First-principles data

* amorphous InGaZnO4 with a low mass density of 4.75 g cm⁻³, O atom (bonded to 2 In and 2 Zn; 2.70 Å from the defect) at an O vacancy holding one H (charge +1; as H on metal; the missing O was bonded to 1 In and 3 Zn; nearest metals Zn at 1.9 Å, In at 1.9 Å, Zn at 2.0 Å, Zn at 3.1 Å and Zn at 3.2 Å): r2SCAN (remark: such values missed their lab check; a learned potential made the glass) C_Q(¹⁷O) -2.59 MHz, asymmetry parameter of the nuclear quadrupole interaction 0.86
* a-InGaZnO (In:Ga:Zn = 4:2:3), O atom (bonded to 3 In at 2.09 to 2.12 Å), defect-free, quenched sample 1: LAK on r²SCAN geometries (remark: such values missed their lab check; a learned potential made the glass; the sign means little, as η is near 1) C_Q(¹⁷O) -3.83 MHz
* a-InGaZnO (In:Ga:Zn = 3:1:2), O atom (bonded to 1 In, 1 Ga and 1 Zn; to 2 In, 1 Ga and 1 Zn without the defect; 3.10 Å from the defect) at an O vacancy holding two H (charge 0; as two H on metals; the missing O was bonded to 1 In, 1 Ga and 2 Zn; nearest metals Zn at 1.9 Å, Ga at 1.9 Å, Zn at 2.2 Å, In at 2.8 Å and Ga at 3.4 Å): HSE06 on r²SCAN geometries (remark: such values missed their lab check; a learned potential made the glass) C_Q(¹⁷O) 4.13 MHz
* amorphous form of In2O3, O atom (bonded to 4 In; 3.23 Å from the defect) at an O vacancy (charge +2; the missing O was bonded to 3 In; nearest metals In at 2.2 Å, In at 2.6 Å, In at 2.7 Å, In at 3.4 Å and In at 3.7 Å): r2SCAN (remark: such values missed their lab check; a learned potential made the glass; includes a lasting rearrangement of the glass; the sign means little, as η is near 1) C_Q(¹⁷O) -2.19 MHz, asymmetry parameter of the nuclear quadrupole interaction 0.98
* a-InGaZnO (In:Ga:Zn = 2:2:1), O atom (bonded to 1 In, 2 Ga and 1 Zn at 1.87 to 2.17 Å), defect-free, quenched sample 5: HSE06 on r²SCAN geometries (remark: such values missed their lab check; a learned potential made the glass) C_Q(¹⁷O) 2.68 MHz
* amorphous In-Zn oxide (In:Zn = 1:3), O atom (bonded to 1 In and 3 Zn at 1.94 to 2.09 Å), defect-free, quenched sample 4: r²SCAN with semicore states (remark: such values missed their lab check; a learned potential made the glass; the sign means little, as η is near 1) C_Q(¹⁷O) -1.69 MHz
* amorphous InGaO_x (In/Ga = 1/5), O atom (bonded to 3 Ga; 2.52 Å from the defect) at an O vacancy (charge 0; the missing O was bonded to 4 Ga; nearest metals Ga at 1.3 Å, Ga at 1.6 Å, Ga at 2.3 Å, Ga at 2.3 Å and Ga at 3.4 Å): HSE06 on r²SCAN geometries (remark: such values missed their lab check; a learned potential made the glass) C_Q(¹⁷O) 6.17 MHz
* amorphous Ga-Zn oxide (Ga:Zn = 2:1), O atom (bonded to 2 Ga and 2 Zn at 1.91 to 2.07 Å), defect-free, quenched sample 2: HSE06 on r²SCAN geometries (remark: such values missed their lab check; a learned potential made the glass; the sign means little, as η is near 1) C_Q(¹⁷O) 2.69 MHz
* amorphous In-Ga-Zn oxide (In:Ga:Zn = 5:1:3), O atom (bonded to 3 In and 1 Zn at 1.97 to 2.20 Å), defect-free, quenched sample 1: LAK on r²SCAN geometries (remark: such values missed their lab check; a learned potential made the glass) C_Q(¹⁷O) 1.27 MHz
* amorphous In-Ga-Zn oxide (In:Ga:Zn = 1:3:6), O atom (bonded to 1 In, 1 Ga and 1 Zn; 2.97 Å from the defect) at an O vacancy holding two H (charge 0; as two H on metals; the missing O was bonded to 1 In, 1 Ga and 2 Zn; nearest metals Ga at 1.8 Å, Zn at 1.8 Å, Zn at 2.5 Å, In at 2.9 Å and Zn at 3.5 Å): r2SCAN (remark: such values missed their lab check; a learned potential made the glass; includes a lasting rearrangement of the glass) C_Q(¹⁷O) 4.21 MHz, asymmetry parameter of the nuclear quadrupole interaction 0.74
* amorphous form of Ga2O3, O atom (bonded to 3 Ga at 1.80 to 1.92 Å) (the higher in coupling of 2 such), defect-free, quenched sample 2: r2SCAN (remark: such values missed their lab check; a learned potential made the glass) C_Q(¹⁷O) 4.93 MHz, asymmetry parameter of the nuclear quadrupole interaction 0.54
* amorphous InGaO_x (In/Ga = 1/2), O atom (bonded to 2 In and 2 Ga; to 2 In and 1 Ga without the defect; 3.79 Å from the defect) at interstitial H (charge -1; as a hydroxyl; nearest metals Ga at 2.3 Å, Ga at 2.5 Å, In at 2.7 Å, Ga at 2.9 Å and In at 3.1 Å): r2SCAN (remark: such values missed their lab check; a learned potential made the glass; metals trap two of the electrons, and in HSE06 such forms are almost never as stable as charge +1) C_Q(¹⁷O) 1.72 MHz, asymmetry parameter of the nuclear quadrupole interaction 0.56
* a-InGaZnO (In:Ga:Zn = 1:3:2), O atom (bonded to 2 Ga and 2 Zn at 1.88 to 2.24 Å), defect-free, quenched sample 1: HSE06 on r²SCAN geometries (remark: such values missed their lab check; a learned potential made the glass) C_Q(¹⁷O) 3.78 MHz
* amorphous In-Ga-Zn oxide (In:Ga:Zn = 1:1:2), O atom (neighbours Ga at 1.90 Å (which has 4 O), Ga at 1.90 Å (4 O), Ga at 2.04 Å (4 O); 2.67 Å from the defect) at an O vacancy holding one H (charge -1; as H on metal; the missing O was bonded to 2 Ga and 1 Zn; nearest metals In at 1.8 Å, Zn at 2.1 Å, Ga at 2.7 Å, In at 3.0 Å and Ga at 3.1 Å): HSE06 on r²SCAN geometries (remark: such values missed their lab check; a learned potential made the glass; it may ionize in a larger cell; metals trap two of the electrons, and in HSE06 such forms are almost never as stable as charge +1) C_Q(¹⁷O) 5.60 MHz, asymmetry parameter of the nuclear quadrupole interaction 0.42
* a-InGaZnO (In:Ga:Zn = 2:1:2), O atom (bonded to 1 In and 3 Zn; 3.98 Å from the defect) at interstitial H (charge -1; as H on metal; nearest metals Zn at 1.6 Å, In at 2.1 Å, Zn at 2.5 Å, Ga at 2.5 Å and Zn at 3.2 Å): LAK on r²SCAN geometries (remark: such values missed their lab check; a learned potential made the glass; usually not the lowest form at this charge; includes a lasting rearrangement of the glass) C_Q(¹⁷O) 1.79 MHz
* a-InGaZnO (In:Ga:Zn = 5:1:6), O atom (bonded to 1 In, 1 Ga and 1 Zn at 1.83 to 2.04 Å), defect-free, quenched sample 1: LAK on r²SCAN geometries (remark: such values missed their lab check; a learned potential made the glass) C_Q(¹⁷O) 5.06 MHz
* a-InGaZnO (In:Ga:Zn = 1:1:4), O atom (bonded to 4 Zn at 1.94 to 2.08 Å), defect-free, quenched sample 4: HSE06 on r²SCAN geometries (remark: such values missed their lab check; a learned potential made the glass; the sign means little, as η is near 1) C_Q(¹⁷O) 3.47 MHz
* amorphous InGaO_x (In/Ga = 3/1), O atom (bonded to 2 In and 1 Ga; 3.53 Å from the defect) at interstitial H (charge -1; as H on metal; nearest metals In at 1.8 Å, In at 2.1 Å, In at 3.1 Å, In at 3.5 Å and In at 3.7 Å): r2SCAN (remark: such values missed their lab check; a learned potential made the glass; usually not the lowest form at this charge) C_Q(¹⁷O) 5.10 MHz, asymmetry parameter of the nuclear quadrupole interaction 0.76
* a-InGaZnO (In:Ga:Zn = 1:4:1), O atom (bonded to 2 In and 1 Ga; 2.98 Å from the defect) at interstitial H (charge -1; as H on metal; nearest metals Ga at 1.6 Å, Ga at 2.9 Å, Ga at 3.1 Å, In at 3.2 Å and In at 3.2 Å): r2SCAN (remark: such values missed their lab check; a learned potential made the glass; usually not the lowest form at this charge; includes a lasting rearrangement of the glass) C_Q(¹⁷O) -4.15 MHz, asymmetry parameter of the nuclear quadrupole interaction 0.86
* a-InGaZnO (In:Ga:Zn = 3:1:1), O atom (bonded to 2 In, 1 Ga and 1 Zn; 3.30 Å from the defect) at interstitial H (charge +1; as a hydroxyl; nearest metals Zn at 2.5 Å, In at 2.7 Å, Zn at 2.7 Å, In at 2.8 Å and Zn at 2.8 Å): HSE06 on r²SCAN geometries (remark: such values missed their lab check; a learned potential made the glass) C_Q(¹⁷O) -1.66 MHz
* a-InGaZnO (In:Ga:Zn = 3:2:1), O atom (bonded to 2 In, 1 Ga and 1 Zn; 3.70 Å from the defect) at interstitial H (charge -1; as a hydroxyl; nearest metals Zn at 2.3 Å, In at 2.5 Å, Ga at 2.6 Å, In at 2.8 Å and In at 3.4 Å): LAK on r²SCAN geometries (remark: such values missed their lab check; a learned potential made the glass; it may ionize in a larger cell; metals trap two of the electrons, and in HSE06 such forms are almost never as stable as charge +1; the sign means little, as η is near 1) C_Q(¹⁷O) -2.32 MHz
* a-InGaZnO (In:Ga:Zn = 4:1:1), O atom (bonded to 2 In, 1 Ga and 1 Zn; 2.58 Å from the defect) at interstitial H (charge -1; as H on metal; nearest metals In at 1.8 Å, In at 2.5 Å, In at 2.9 Å, Zn at 3.3 Å and Zn at 3.5 Å): LAK on r²SCAN geometries (remark: such values missed their lab check; a learned potential made the glass; usually not the lowest form at this charge; includes a lasting rearrangement of the glass) C_Q(¹⁷O) -2.19 MHz
* amorphous GaZnO_x (Ga/Zn = 5/1), O atom (bonded to 3 Ga and 1 Zn; 4.00 Å from the defect) at interstitial H (charge +1; as a hydroxyl; nearest metals Ga at 2.5 Å, Zn at 2.6 Å, Ga at 2.8 Å, Ga at 3.4 Å and Zn at 3.5 Å): r2SCAN (remark: such values missed their lab check; a learned potential made the glass; includes a lasting rearrangement of the glass) C_Q(¹⁷O) -1.78 MHz, asymmetry parameter of the nuclear quadrupole interaction 0.54
* amorphous In-Zn oxide (In:Zn = 1:1), O atom (bonded to 2 In and 1 Zn; 3.42 Å from the defect) at an O vacancy holding one H (charge -1; as H on metal; the missing O was bonded to 4 In; nearest metals In at 1.9 Å, In at 2.1 Å, In at 2.3 Å, In at 2.6 Å and Zn at 3.1 Å): LAK on r²SCAN geometries (remark: such values missed their lab check; a learned potential made the glass; it may ionize in a larger cell; metals trap two of the electrons, and in HSE06 such forms are almost never as stable as charge +1) C_Q(¹⁷O) 2.77 MHz
* amorphous InGaO_x (In/Ga = 1/1), O atom (bonded to 3 In; to 3 In and 1 Ga without the defect; 3.45 Å from the defect) at an O vacancy holding one H (charge -1; as H on metal; the missing O was bonded to 4 In; nearest metals In at 2.1 Å, In at 2.3 Å, In at 2.3 Å, In at 2.6 Å and Ga at 3.1 Å): HSE06 on r²SCAN geometries (remark: such values missed their lab check; a learned potential made the glass; it may ionize in a larger cell; metals trap two of the electrons, and in HSE06 such forms are almost never as stable as charge +1) C_Q(¹⁷O) 2.60 MHz
* a-InGaZnO (In:Ga:Zn = 2:1:1), O atom (bonded to 2 In and 2 Zn; 3.89 Å from the defect) at an O vacancy (charge +2; the missing O was bonded to 2 In and 1 Ga; nearest metals In at 2.2 Å, Ga at 2.7 Å, Zn at 2.7 Å, In at 2.7 Å and Zn at 3.0 Å): LAK on r²SCAN geometries (remark: such values missed their lab check; a learned potential made the glass; the sign means little, as η is near 1) C_Q(¹⁷O) -3.38 MHz